At the r2SCAN level, the (211) surface of HfW in Pm-3m shows a work function of 4.0 eV.

At the r2SCAN level, the ScHfSb(001) surface in No. 129 shows a work function of 2.8 eV.

According to r2SCAN, the UIr2Si2(103) surface in No. 139 has a work function of 4.0 eV.

At the r²SCAN+rVV10 level, the BiInO2(10-11) surface in No. 194 shows a work function of 4.5 eV.

At the r2SCAN level, the ZrTi2Sb(112) surface in No. 131 shows a work function of 3.5 eV.

At the r²SCAN+rVV10 level, the Ge2Se(010) surface in No. 63 shows a work function of 4.7 eV.

At the r²SCAN+rVV10 level, the TiTa6Mo5(110) surface in No. 65 shows a work function of 4.0 eV.

According to r2SCAN, the TiMoTc2(331) surface in No. 225 has a work function of 4.2 eV.